atomic hydrogen on Mo(321) at a preadsorbed ethylbenzene coverage of 1.8 nm⁻², 1.67 nm² cell, PhEt: ethylbenzene; r2SCAN+rVV10//rev-vdW-DF2 (remark: the same calculation in rev-vdW-DF2 missed its lab check on clean surfaces; the clean surface's cell may differ in width); change in adsorption energy from the clean surface (positive if weaker): 0.03 eV